Simulation summary

When the etch step (*Si)2(*SiH)SiF + H2O2(g) → (*Si)2SiF(OH) + *SiH(OH) (H2O2 breaking the Si-Si dimer bond) on Si(100)-(2×1) passivated with one H per dimer atom (two per dimer) (1.18 nm² cell) is calculated with transition-state theory on RPBE//r2SCAN+rVV10 (remark: r2SCAN+rVV10 missed its lab check on barriers; a higher saddle may lie on the way; a lower path may exist; a structure isn't fully relaxed; other bonds change too), the log10 of the rate of crossing the barrier in s⁻¹ (from the gas at 1 Torr, per free site, 25 °C) is -20.3, the log10 of the rate of crossing the barrier in s⁻¹ (from the gas at 1 Torr, per free site, 250 °C) is -10.8 and the log10 of the rate of crossing the barrier in s⁻¹ (from the gas at 1 Torr, per free site, 600 °C) is -5.5.
When monoclinic (P21/c) HfO₂ with Gd on 12.5% and Si on 6.25% of cation sites and compensating vacancies on 3.12% of O sites (stress-free, one quasi-random Hf26Gd4Si2O62 cell) is calculated with r2SCAN+rVV10, the mean Bader charge of Gd is 2.21 e, the mean Bader charge of Hf is 2.71 e, the mean Bader charge of Si is 3.30 e and the mean Bader charge of O is -1.39 e.
When a B vacancy (VB) in cubic BAs (net spin 1 μB at charge -2 and 0 μB at charge -3) is calculated with DD-r2SCAN, the transition level above valence band (-2/-3) is 1.54 eV and the transition level below conduction band (-2/-3) is 0.34 eV.
We ran HISS + one-dimensional multiphonon theory with HSE06 coupling on Cd on Ga's site in wurtzite GaN (P63mc) (net spin 1 μB at charge 0 and 0 μB at charge -1) (remark: from an extrapolated curve; near or past the s-wave limit, so it only shows fast capture; such values missed their lab check badly, and real capture can be far faster) and found that its direct multiphonon capture cross-section at 300 K (hole capture at charge -1) is 8.1e-13 cm².
We ran r2SCAN-D4/SMD//B3LYP-D4 on the rupture of the Si–N bond of Si(NHSiH₃)₂(OH)-NHSiH₃ (a molecular model of silicon nitride) by a water molecule aided by the H₂PO₄⁻ anion under aqueous conditions (3 further explicit waters, etchant at 1 mol/L, associative path) (remark: this method missed its lab check) and found that its Gibbs energy of the reactant complex relative to the separated reactants (25 °C) is 12.6 kJ/mol, its Gibbs energy of the first transition state relative to the separated reactants (Si-O forms, 25 °C) is 71.5 kJ/mol, its Gibbs energy of the first intermediate relative to the separated reactants (adduct, 25 °C) is 53.3 kJ/mol, its Gibbs energy of the second transition state relative to the separated reactants (H transfer, 25 °C) is 51.2 kJ/mol, its Gibbs energy of the second intermediate relative to the separated reactants (adduct, 25 °C) is 34.9 kJ/mol and its Gibbs energy of the product complex relative to the separated reactants (25 °C) is -21.7 kJ/mol.
We ran DFT-LDA on O-deficient perovskite SrHfO₃ with 1 O-site vacancy and 2 O-site N per 8 f.u. (lowest arrangement found, stress-free, space group P1, pseudocubic axes a ≤ b ≤ c) (remark: not checked against measurements; includes local shifts around the defects) and found that its mean polar displacement of Hf along a is 0.009 Å, its mean polar displacement of Hf along b is 0.005 Å, its mean polar displacement of Hf along c is 0.014 Å and its ionic polarization from formal charges is 4.0 μC/cm².
We ran scalar-relativistic r2SCAN on a two-atom system of uncharged Cr and Rh in free space (lowest electronic state found) and found that its energy of the next electron configuration found above the lowest (1.6 Å apart) is 0.18 eV, its energy of the next electron configuration found above the lowest (1.8 Å apart) is 0.31 eV and its energy of the next electron configuration found above the lowest (2 Å apart) is 0.21 eV.
We ran HSE06 ΔSCF on r2SCAN+rVV10 geometries on an Al atom (bonded to 2 C and Cl, and to N of the surface) of intact adsorbed AlMe2Cl on pristine AlN(101̄0) (coverage 1.08 per nm²) (remark: its lab check passed, but had no case like this; at best metastable, as a reacted form is lower) and found that its core-level Al 2p3/2 binding-energy shift (relative to the substrate's own line) is 2.11 eV.
We ran r2SCAN-D4//ωB97X-D3(BJ) on the gas-phase ligand exchange Nb((CH3)3CN)(N(CH3)2)3 + AlCl3 → Nb((CH3)3CN)(N(CH3)2)2Cl + Al(N(CH3)2)Cl2 (remark: not checked against measurements) and found that its reaction enthalpy at 298 K is -49.4 kJ/mol.
We ran CCSD(T)//PBE0-D3(BJ) on the gas-phase reaction In(NMe2)(OH)2 → In(NMe2)(OH) + OH (remark: not checked against measurements; the program warned about an electronic state) and found that its bond dissociation enthalpy at 298 K is 354.2 kJ/mol.
We ran B2GP-PLYP-D3(BJ)//ωB97X-D3(BJ) on gaseous Ru(dmae)2 (name: bis(2-dimethylaminoethoxo)ruthenium) (remark: the singlet is spin-contaminated, so the true gap may differ much; a ground state's spin is unsure) and found that its electronic energy of the singlet relative to the triplet is 0.13 eV.
We ran scalar-relativistic ωB97M-V on a two-atom system of uncharged Na and V in free space (lowest electronic state found, classical scattering by the repulsive part of the potential, by centre-of-mass energy) (remark: not checked against measurements) and found that its momentum-transfer cross section (at 100 eV) is 2.85 Å², its momentum-transfer cross section (at 300 eV) is 1.49 Å², its momentum-transfer cross section (at 1000 eV) is 0.690 Å² and its momentum-transfer cross section (at 3000 eV) is 0.306 Å².